First-principles data

According to LAK on r2SCAN geometries, an O atom (bonded to 2 Ga and 2 Zn; 3.39 Å from the defect) at interstitial H (charge +1; as a hydroxyl; nearest metals Ga at 2.4 Å, Zn at 2.4 Å, Ga at 2.7 Å, Ga at 2.7 Å and Zn at 2.9 Å) in amorphous Ga-Zn-O with Ga:Zn = 1:1 (remark: such values missed their lab check; a learned potential made the glass; includes a lasting rearrangement of the glass) has a quadrupole coupling C_Q of ¹⁷O of 2.53 MHz.

According to DD-RSH-CAM, Er at the C position in Si2CN4 (Aea2, orthorhombic) (remark: this charge state isn't settled) has a distance from the Er atom to its nearest neighbour, N (charge -1) of 1.99 Å, a displacement of the Er atom from the lattice site (charge -1) of 1.77 Å, a distance from the Er atom to its nearest neighbour, N (charge -2) of 2.02 Å, a displacement of the Er atom from the lattice site (charge -2) of 1.75 Å, a distance from the Er atom to its nearest neighbour, N (charge -3) of 2.07 Å and a displacement of the Er atom from the lattice site (charge -3) of 1.75 Å.

At the ωB97M-V/SMD//B3LYP-D4 with no outer waters and a literature proton hydration energy level, the electrode reaction [WCl5(H2O)](aq) + e⁻ → [WCl5(H2O)]⁻(aq) (remark: this method missed its lab check; the method's mean absolute error on like measurements is 0.49 V; a species may have a lower form) shows a standard reduction potential vs SHE of 1.18 V.

At the r²SCAN level, interstitial Ti in Ta4N5 (I4/m) shows a Bader charge of Ti of 1.68 e, a magnetic moment of Ti of 0 μB, a relaxation volume of 4.8 Å³ and a shortest Ti-N distance of 2.15 Å.

According to r2SCAN+rVV10, a gain peak (mostly the O-H stretch of weakly hydrogen-bonded OH bonded to Si; the higher in wavenumber of 2 such) in the infrared difference spectrum (after less before, reacting groups only, field normal to the surface, 20 cm-1 line width) of the step Sn-O-H* + HfCl4 → Sn-O-HfCl3* + HCl (earlier: SnCl4 binds at O-H and loses Cl as HCl, then H2O replaces the grafted group's Cl with OH, releasing HCl (three times)) on hydroxylated α-cristobalite SiO2(101) (single silanols, 4.9 OH/nm²) (computational cell 1.6 nm² in area) (remark: not checked against measurements; the product may have lower forms) has an infrared intensity gained (per cell, as that of one line of the same height) of 7.7 km/mol.

At the LC-ωPBE-D3(BJ)/SMD//B3LYP-D4 level, the aqueous oxidation of the Si-Si bond of SiF3-SiH2PH2 (a cluster model of phosphorus-doped silicon) by H2O2 (3 more waters included explicitly, 1 mol dm⁻³ etchant, oxidation proceeds stepwise) (remark: this method missed its lab check; in ωB97M-V/SMD it lies below a neighboring minimum, so is no barrier from that side) shows a Gibbs energy of the second transition state relative to the separated reactants (H transfer, 25 °C) of 30.0 kJ/mol.

According to PBEsol, a (001) superlattice of rock-salt MgO and ZnO (3 and 1 cation planes in turn, stress-free, space group P4/mmm, pseudocubic axes a ≤ b) (remark: not checked against measurements) has a lattice constant a of 4.228 Å, a lattice constant b of 4.228 Å, a lattice constant c of 4.222 Å and a volume per formula unit of 18.87 Å³.

According to r²SCAN, Cr_Al in aluminium nitride (neutral charge state, spin magnetic moment 3 μB) has an on-site force constant of Cr (softest direction) of 17.1 eV/Å², an on-site force constant of Cr (intermediate direction) of 17.8 eV/Å² and an on-site force constant of Cr (stiffest direction) of 22.1 eV/Å².

According to transition-state theory on rev-vdW-DF2//r2SCAN+rVV10, the reaction O-Ta(NMe2)4* + H2O → O-Ta(NMe2)3(OH)* + HNMe2 (co-reactant's ligand exchange; following O-H* + Ta(NMe2)5 → O-Ta(NMe2)4* + HNMe2; the grafted Ta is bonded to one O of the surface) on hydroxylated α-Al2O3(0001), with 15.3 bridging OH per nm² (1.37 nm² cell) (remark: r2SCAN+rVV10 missed its lab check on barriers; a higher saddle may lie on the way) has a log10 of the rate constant of crossing the barrier in s⁻¹ (from the adsorbed state, 300 °C) of 6.3 and a log10 of the rate constant of crossing the barrier in s⁻¹ (from the adsorbed state, 400 °C) of 7.1.

At the r²SCAN level, the Sr_Zr–H_i pair in monoclinic zirconium(IV) oxide (defect charge of -1) (remark: such values missed their lab check) shows an initial-state O 1s binding-energy shift from the perfect crystal (one atom 1.0 Å from the defect's centre) of 0.70 eV, an initial-state O 1s binding-energy shift from the perfect crystal (one atom 2.1 Å from the defect's centre) of -0.79 eV, an initial-state O 1s binding-energy shift from the perfect crystal (one atom 2.4 Å from the defect's centre) of -0.60 eV, an initial-state O 1s binding-energy shift from the perfect crystal (one atom 2.5 Å from the defect's centre) of -0.45 eV, an initial-state O 1s binding-energy shift from the perfect crystal (one atom 2.8 Å from the defect's centre) of -0.13 eV and an initial-state O 1s binding-energy shift from the perfect crystal (one atom 3.1 Å from the defect's centre) of -0.04 eV.

According to transition-state theory with Eckart tunneling on ωB97M-V//ωB97X-D3(BJ), the protolytic elimination of CH3OH from Si(OCH3)(OH)3 + H2O to form Si(OH)4 in the gas phase (remark: this method missed its lab check on rates) has a log10 of the rate constant in cm³ molecule⁻¹ s⁻¹ (100 °C, high-pressure limit) of -25.5, a log10 of the rate constant in cm³ molecule⁻¹ s⁻¹ (200 °C, high-pressure limit) of -23.3, a log10 of the rate constant in cm³ molecule⁻¹ s⁻¹ (300 °C, high-pressure limit) of -21.8 and a log10 of the rate constant in cm³ molecule⁻¹ s⁻¹ (400 °C, high-pressure limit) of -20.7.

At the r2SCAN+rVV10 level, iPrOH adsorbed on bare GaN(10-10) (coverage 1.01 × 10¹⁴ cm⁻², molecular state) (remark: at best metastable, as a reacted form is lower in r2SCAN+rVV10) shows a net Bader charge on the adsorbate of -0.01 e and a vacuum level shift on adsorption of -0.63 eV.

At the PBEsol ΔSCF on r2SCAN+rVV10 geometries level, a Br atom (bonded to Si, and to Ir of the surface; one of 3 alike) of intact adsorbed SiBr4 on bare Ir(111) slab (at a coverage of 0.98/nm²) (remark: not checked against measurements; at best metastable, as a reacted form is lower) shows a core-level Br 3d5/2 binding-energy shift (relative to Br bonded to Si in gaseous SiBr4, after adding the adsorbate-free surface's work function) of -2.10 eV.

At the PBEsol on rescaled r2SCAN geometries level, an isolated [2-1-10] nanowire with a diameter of 1.86 nm, made of tungsten monocarbide (P-6m2) (modeled as a periodic W38C38 cell of 76 atoms) shows a largest atomic magnetic moment of 0.31 μB, a lowest atomic magnetic moment (negative if opposed to the largest) of -0.16 μB and a net sum of the atomic magnetic moments (per 76-atom cell) of 0.11 μB.

According to HSE06, the Zr_Hf–Cu_i pair in m-hafnium(IV) oxide (charge +2, spin 1/2, about C1 symmetry, nucleus: O with 1 Cu at 1.90 Å and 3 Hf at 2.14 to 2.20 Å, 1.9 Å from the atom with the most spin, the higher in isotropic coupling's size of 2 such) has a principal ¹⁷O hyperfine value (smallest in size) of -16.0 MHz, a principal ¹⁷O hyperfine value (middle in size) of -16.1 MHz, a principal ¹⁷O hyperfine value (largest in size) of -65.9 MHz and a core-polarization part of the isotropic ¹⁷O hyperfine coupling of 13.2 MHz.

At the B3LYP-D4/C-PCM level, the GeH(OH)2-GeH3/H2O etch reaction (germanium cluster model, Ge-Ge bond breaking, NH3-assisted, aqueous) (microsolvated by 3 extra waters, 1 mol/L etchant, associative route) (remark: this method missed its lab check; ωB97M-V's barriers for Ge and SiGe are far above those from measured etch rates) shows a Gibbs energy rise at 25 °C (between the two points that set ωB97M-V's barrier) of 104.5 kJ/mol.

At the HSE06-D3(BJ)//r2SCAN+rVV10 level, the reaction PH2C(CH3)3(g) → PH2* + C(CH3)3* (dissociative adsorption; PH2 goes to the Ge rest atom and C(CH3)3 to the Ge adatom) at an adatom and the nearest rest atom (bare Ge and bare Ge) on clean (111) surface of germanium in its 2×2 adatom reconstruction (slab model with a 1.66 nm² lateral cell) (remark: not checked against measurements) shows an adsorption energy before reaction (negative if bound) of -1.08 eV.

According to B3LYP-D4/C-PCM with 12 explicit outer waters, [TiCl4(OH)(H2O)]²⁻(aq) (octahedral, S = 1/2) has a mean bond length from Ti to Cl of 2.524 Å, a mean bond length from Ti to hydroxide of 1.891 Å, a mean bond length from Ti to water of 2.167 Å, a number of hydrogen bonds donated to the outer waters of 3 and a number of hydrogen bonds accepted from the outer waters of 11.

According to r2SCAN+rVV10 on rev-vdW-DF2 geometries, an ordered monolayer of the alkyne C12H5F17 (R-C≡CH → RCC* + ½ H2, R = 1H,1H,2H,2H-perfluorodecyl) on adsorbate-free Rh(111) surface (grafting density 2.3 molecules/nm², 1 per simulation cell) (remark: this kind of calculation missed its lab check; such changes were mostly too negative) has a change in work function on coating of -0.01 eV.

At the HSE06 ΔSCF on r2SCAN+rVV10 geometries level, an O atom (bonded to H and C) of intact adsorbed HCOOH on bare, unpassivated (110) In0.5Ga0.5As (at a coverage of 0.69/nm²) (remark: not checked against measurements; the alloy is an ordered stand-in; less sure, as electrons probably drifted into a level that the hole pulls down) shows a core-level O 1s binding-energy shift (relative to O bonded to H and C in gaseous HCOOH) of -1.72 eV.

According to RPBE on r2SCAN+rVV10 geometries, a ferroelectric Pca2_1 ZrO2(111) film sandwiched between Ru(0001) electrodes under short-circuit conditions (6 cation planes thick, hcp Ru strained to fit the film, abrupt single-domain model, polarization counted from cubic fluorite, with 1/2 O removed and 1/2 F added for each outermost cation at its top interface, polarized toward the top interface) (remark: the same calculation in HSE06 missed its lab check) has an electron barrier (interface that the polarization points away from) of 1.40 eV, an electron barrier (interface that the polarization points toward) of 1.53 eV, a hole barrier (interface that the polarization points away from) of 2.49 eV and a hole barrier (interface that the polarization points toward) of 2.36 eV.

At the r²SCAN level, an O atom (bonded to 4 Zn; 3.88 Å from the defect) at an O vacancy holding one H (charge -1; as H on metal; the missing O was bonded to 3 In and 1 Zn; nearest metals In at 1.6 Å, In at 2.0 Å, Zn at 2.3 Å, In at 2.7 Å and In at 3.6 Å) in amorphous In-Zn-O with In:Zn = 1:3 (remark: such values missed their lab check; a learned potential made the glass; it may ionize in a larger cell; metals trap two of the electrons, and in HSE06 such forms are almost never as stable as charge +1) shows a quadrupole coupling C_Q of ¹⁷O of -2.65 MHz and a field-gradient asymmetry η of 0.65.

At the HSE06 on r2SCAN geometries level, a Ga atom (bonded to 4 O at 1.85 to 1.90 Å) in amorphous Ga-Zn-O with Ga:Zn = 2:1 (pristine, quenched model 8) (remark: such values missed their lab check; a learned potential made the glass) shows a quadrupole coupling C_Q of ⁷¹Ga of -16.5 MHz.

According to r2SCAN molecular dynamics, one impact of a neutral 25 eV Ar atom on β-phase Si3N4(0001) with NH2 at 6.0 and NH at 6.0 per nm², following replacement of 6.0 NH2 per nm² with F (normally incident, aimed 0.14 Å from H at height 0.7 Å and 0.53 Å from N at depth 0.2 Å, substrate temperature 0 K, depths relative to the highest substrate atom, negative above it) (remark: the total energy wasn't well conserved; one trajectory, not a mean) has a gain in potential energy (at 43.9 fs) of 15.05 eV, a gain in potential energy (at 73.1 fs) of 16.27 eV, a gain in potential energy (at 114.6 fs) of 9.92 eV, a gain in potential energy (at 144.5 fs) of 8.34 eV, a gain in potential energy (at 158.2 fs) of 8.41 eV and a gain in potential energy (at 185.9 fs) of 6.38 eV.

According to ωB97X-D3(BJ), gaseous TaCl4(Me-amd)⁻ (doublet, anion of: tetrachloro(N,N'-dimethylacetamidinato)tantalum) has a highest Hirshfeld spin population on one Cl atom of 0.06 and a Hirshfeld spin population on the N,N'-dimethylacetamidinato ligand of 0.10.

According to PBEsol ΔSCF on r2SCAN+rVV10 geometries, a surface In atom (bonded to 4 O, and to F of the adsorbate; 1.2 Å below the adsorbate-free surface's top heavy atom) beside reacted MoF6 (split into F5MoO (with O from the slab, on In) and F (on In)) on bixbyite-phase In2O3 (111) surface after fluorination (3.4 × 10¹⁴ bridging F atoms/cm²) (at a coverage of 0.56/nm²) (remark: its lab check passed, but had no case like this; other products may be lower) has a core-level In 3d5/2 binding-energy shift (relative to the substrate's own line) of 0.42 eV.

According to rev-vdW-DF2, Al(CH3)2Cl adsorbed on Al/Cu-terminated η2-CuAl (001) (b < c < a axis convention) (remark: this method missed its lab check) has an adsorption energy (negative if bound) of -1.61 eV and a formation energy (against Al(s), CH4(g), HCl(g) and H2(g)) of -1.47 eV.

According to r2SCAN+rVV10 on rescaled rev-vdW-DF2 geometries, atomic P on the Si/Ti-terminated C54-TiSi2(131) surface (a < b < c setting, P coverage 1.4 nm⁻², lowest-energy site) (remark: the same calculation in rev-vdW-DF2 missed its lab check on pure metals) has an adsorption energy (P taken from gaseous PH3 minus 3/2 H2, negative if exothermic) of -1.75 eV.

At the PBEsol on HSE06 geometries level, an O vacancy (charge 0; 3.2 Å into the amorphous SiO2 from the interface; nearest its centre are Si at 1.3 Å, Si at 1.4 Å and O at 2.2 Å) in a stack of bilayer of a-SiO2 on top of a-InGaZnO4 (remark: atoms' shifts narrowly missed their lab check; one small model of the interface) shows an initial-state O 1s binding-energy shift caused by the defect (one atom 2.6 Å from the defect's centre, the lower in value of 2 sorts there) of -0.05 eV, an initial-state O 1s binding-energy shift caused by the defect (one atom 2.6 Å from the defect's centre, the higher in value of 2 sorts there) of 0.03 eV, an initial-state Si 2p binding-energy shift caused by the defect (one atom 3.5 Å from the defect's centre) of 0.09 eV, an initial-state O 1s binding-energy shift caused by the defect (one atom 3.6 Å from the defect's centre, the lower in value of 2 sorts there) of -0.03 eV, an initial-state O 1s binding-energy shift caused by the defect (one atom 3.6 Å from the defect's centre, the higher in value of 2 sorts there) of 0.06 eV and an initial-state Si 2p binding-energy shift caused by the defect (one atom 3.6 Å from the defect's centre) of 0.01 eV.

At the HISS level, hydrogen interstitial near the interface between orthorhombic HfO2(100) and amorphous SiO2 (6.1 Å inside o-HfO2 from interface #2, 1 O neighbours at charge +1, 2 Hf neighbours at charge -1) (remark: one site in one model; a metastable level in HSE06; the H stays a proton, with its electrons on the stack's own atoms; its depth differs with its charge; the same calculation in HSE06 missed its lab check) shows a transition level above valence band of orthorhombic HfO2 (+1/0) of 6.40 eV.

At the HSE06 level, interstitial Ga near the interface of amorphous Al2O3 on amorphous InGaZn4O7 (1.0 Å into the amorphous InGaZn4O7 from interface 1, bonded to 5 O at charge +3, bonded to 3 O + 1 Zn at charge +1) (remark: one site in one model; the defect moves or rebonds away from this site) shows a net spin moment (charge state +2) of 1 μB, a length of the Ga atom's shortest bond, to O (charge state +2) of 1.848 Å, an intrinsic atomic orbital (IAO) charge of the Ga atom (charge state +2) of 0.71 e and a largest Hirshfeld spin of one atom, on Ga (charge state +2) of 0.40 μB.

At the PBEsol on HSE06 geometries level, the Ga_Si–S_Si pair in elemental silicon (charge 0, spin 1/2, about C3v symmetry, nucleus: S with 3 Si at 2.39 to 2.40 Å and 1 Ga at 2.59 Å, part of the defect, 2.39 Å from the atom with the most spin) (remark: probably depends on the cell's size) shows a quadrupole coupling eQVzz/h of ³³S of 12.2 MHz and a net spin on the atom (in its Voronoi cell) of 0.045 electrons.